Calculated properties

MACE-MPA-0 (machine-learned potential) gives Ni2AuInSb (P3m1, trigonal) a cell volume per atom of 17.5 Å³ per atom.